{"formula": "tetragonal Li₄OBr₂(100) surface", "sg": "I4/mmm", "case": "7.8 Å thick", "xc": "r2SCAN", "surface energy σ [J/m2]": 0.4}